First-principles data

At the HSE06 on r2SCAN geometries level, a Zn atom (bonded to 4 O at 1.89 to 2.10 Å) in InGaZnO$_{4}$ (amorphous, low density, 5.24 g/cm³) (defect-free, melt-quenched sample 3) (remark: such values missed their lab check; a learned potential made the glass) shows an electric quadrupole interaction constant C_Q(⁶⁷Zn) of 24.7 MHz.